First-principles data

## SnO2 (space group P42/mnm) with 2.08% of the Sn atoms replaced by Nb (5.7×10²⁰ cm⁻³), neutral dopants in a periodic supercell, undoped r2SCAN lattice parameters, without SOC
DFT-r2SCAN results
remark: not checked against measurements; dopant states pin the Fermi level, so the carrier count is an estimate
mean energy of the third-lowest Nb d level in the conduction band (above the valence band edge): 3.59 eV
bottom of the third-lowest Nb d level in the conduction band (above the valence band edge): 3.38 eV
top of the third-lowest Nb d level in the conduction band (above the valence band edge): 3.68 eV
filling of the third-lowest Nb d level in the conduction band: 0.0 %
share on Nb of the third-lowest Nb d level in the conduction band: 68 %